## intermetallic Ta₈MnMo in P1̄
r2SCAN meta-GGA results
volume: 17.0 Å³ per atom